1. α-cristobalite SiO2(101) with 4.9 single silanols per nm², band of the Si-O stretch of OH bonded to Si (mixed with the bend of OH bonded to Si; antisymmetric Si-O stretch of OH bonded to Si; 5 modes per cell) at the reacting site before the step Si-O-H* + HfCl4 → Si-O-HfCl3* + HCl (earlier: SiCl4 binds at O-H and loses Cl as HCl, then H2O replaces the grafted group's Cl with OH, releasing HCl (three times)), 1.6 nm² cell: r2SCAN+rVV10 mean length of the stretching bonds 1.630 Å, Cartesian force constant between the bond's two atoms (along the bond) 26.1 eV/Å², share of the named motion in the band 59 %